Simulation summary

Crystal & Symmetry & Method & Remark & Density ρ [g/cc] \\
\hline
Au4Zn2AlSn & No. 166 & r²SCAN & elastically unstable & 12.3 \\